First-principles data

Cu2Ga2Te3S (Fmm2, orthorhombic) was studied in an independent-particle absorption spectrum (r2SCAN, shifted to HSE06's gap), where its calculated absorption onset offset E_onset − Eg equals 0.36 eV, its birefringence value (Δn) at λ = 589 nm equals 0.650 and its optical constant n at 589 nm equals 3.42.